Computed values

According to HISS, an O vacancy near the interface of amorphous HfO2 on amorphous SiO2 (5.5 Å into the amorphous HfO2 from interface 1) (remark: one site in one model; shallow levels aren't counted; a lower structure may be missing) has a preferred charge state for a Fermi level at the valence band top of amorphous HfO2 of 2 e and a charge state of lowest formation energy at the conduction band minimum of amorphous HfO2 of 0.00 e.